First-principles data

| compound | system | method | remark | transition-state energy referenced to the vapor-phase reactant [eV] |
|---|---|---|---|---|
| reaction Mo(C6H6)2* → Mo(cyclo[CCHCHCHCHCH])(C6H6)* + H* on Mo(321) precovered with 10.8 O per nm² | in-plane cell area 1.67 nm² | optB88-vdW//rev-vdW-DF2 | the same calculation in rev-vdW-DF2 missed its lab check on clean surfaces' barriers; any barrier to entering the layer is left out | -0.93 |
| reaction AlCl3* → AlCl2* + Cl* on Al/Ni-terminated NiAl(110) with 2.4 dmap (1-dimethylamino-2-propoxide) per nm² preadsorbed | 1.64 nm² cell, dmap: 1-dimethylamino-2-propoxide | RPBE//rev-vdW-DF2 | the layer has a lower arrangement that the search missed; the saddle has no imaginary mode on a rigid slab; the layer rearranges into a higher form than its reference, and a lower one may exist; any barrier to entering the layer is left out | -1.09 |
| reaction Ir(cod)(Cp)* → Ir(cyclo[CCHCHCHCH])(cod)* + H* on Ir(211) precovered with 7.7 O per nm² | 1.82 nm² cell, cod: 1,5-cyclooctadiene | RPBE//rev-vdW-DF2 | the barrier may be too low, as DFT didn't follow the whole path; any barrier to entering the layer is left out | 0.77 |
| the reaction Si3H8* → SiH3SiH2SiH2* + H* on Si-terminated tetragonal WSi2(112) precovered with 8.0 Cl per nm² | 1.24 nm² cell | rev-vdW-DF2 | this method missed its lab check on clean surfaces' barriers; the layer has a lower arrangement that the search missed; the surface itself rearranges; counts from the reactant's rearranged layer; the top may be too high, as its layer is in a higher form than the reactant's; may include a further rebuilding of the surface; any barrier to entering the layer is left out | 0.23 |